First-principles data

dissociative attachment (e + PBr → P + Br⁻, gas phase) | PBE0-D3(BJ)//ωB97X-D3(BJ) (remark: not checked against measurements) | 0 K thermochemical threshold energy -0.36 eV
TiH2F + F⁺ + 2e⁻ channel in the electron ionization of gas-phase TiH2F2 | B2GP-PLYP-D3(BJ)//ωB97X-D3(BJ) (remark: not checked against measurements) | 0 K thermochemical threshold energy 23.46 eV
the gas-phase dissociative electron attachment e⁻ + AcOnBu → CH3CH2CH2CHOC(O)CH3 + H⁻, parent molecule: butyl acetate | r2SCAN-D4//ωB97X-D3(BJ) (remark: not checked against measurements) | 0 K thermochemical threshold energy 3.21 eV
gas-phase dissociative electron attachment e⁻ + TiCp(NH2)3 → TiCp(NH2)2 + NH2⁻ | B2GP-PLYP-D3(BJ)//ωB97X-D3(BJ) (remark: not checked against measurements) | 0 K thermochemical threshold energy 2.67 eV
the gas-phase dissociative electron attachment e⁻ + CClI → CI⁻ + Cl | ωB97M-V//ωB97X-D3(BJ) (remark: not checked against measurements) | 0 K thermochemical threshold energy 1.70 eV
gas-phase ion-pair formation e⁻ + CuCl(C2Me2) → Cu(C2Me2)⁺ + Cl⁻ + e⁻, C2Me2: 2-butyne | PBE0-D3(BJ)//ωB97X-D3(BJ) (remark: not checked against measurements) | 0 K thermochemical threshold energy 7.18 eV
the gas-phase dissociative electron attachment e⁻ + RuCl2(OH) → RuCl(OH)⁻ + Cl | B2GP-PLYP-D3(BJ)//ωB97X-D3(BJ) (remark: not checked against measurements; a ground state's spin is unsure) | 0 K thermochemical threshold energy 0.52 eV
reaction Al(O)H(g) + e⁻ → AlH⁺(g) + O(g) + 2e⁻ | B2GP-PLYP-D3(BJ)//ωB97X-D3(BJ) (remark: not checked against measurements) | 0 K thermochemical threshold energy 13.37 eV
gas-phase DEA reaction GaHF2 + e⁻ → GaF2⁻ + H | CCSD(T)//ωB97X-D3(BJ) (remark: not checked against measurements) | 0 K thermochemical threshold energy 0.56 eV
gas-phase dissociative electron attachment e⁻ + Cu(OMe)2 → Cu(OMe)⁻ + OCH3 | ωB97M-V//ωB97X-D3(BJ) (remark: not checked against measurements; the double hybrid and the other functionals disagree) | 0 K thermochemical threshold energy 1.46 eV
reaction GaH3(py)(g) + e⁻ → GaH3⁻(g) + C5H5N(g), py: pyridine | B2GP-PLYP-D3(BJ)//ωB97X-D3(BJ) (remark: not checked against measurements) | 0 K thermochemical threshold energy 0.78 eV
gas-phase dissociative ionization e⁻ + SiBr(NMe2)2 → SiBr(NMe2)⁺ + NMe2 + 2 e⁻ | PBE0-D3(BJ)//ωB97X-D3(BJ) (remark: not checked against measurements) | 0 K thermochemical threshold energy 10.31 eV